First-principles data

Ge6SiC [R3m] / DFT (r2SCAN) (remark: without LO-TO splitting) / top zone-centre optical mode: 740 cm⁻¹